{"formula": "KNaO", "sg": "P4/nmm", "xc": "mBJ", "calculated excess of the least direct gap over the band gap in mBJ [eV]": 0.08}
{"formula": "Tl2IBr", "sg": "P63/mmc", "xc": "mBJ", "calculated excess of the least direct gap over the band gap in mBJ [eV]": 0.00}
{"formula": "GeCl2", "sg": "C2/c", "xc": "mBJ", "calculated excess of the least direct gap over the band gap in mBJ [eV]": 0.00}
{"formula": "Cs2AlH5", "sg": "I4mm", "xc": "mBJ", "calculated excess of the least direct gap over the band gap in mBJ [eV]": 0.00}
{"formula": "LiSc(CN2)2", "sg": "P2/m", "xc": "mBJ", "calculated excess of the least direct gap over the band gap in mBJ [eV]": 0.05}
{"formula": "Tl2HgSnSe4", "sg": "I-42m", "xc": "mBJ", "calculated excess of the least direct gap over the band gap in mBJ [eV]": 0.24}
{"formula": "PdIBr", "sg": "P21/c", "xc": "mBJ", "calculated excess of the least direct gap over the band gap in mBJ [eV]": 0.05}
{"formula": "CsSbS2", "sg": "C2/c", "xc": "mBJ", "calculated excess of the least direct gap over the band gap in mBJ [eV]": 0.00}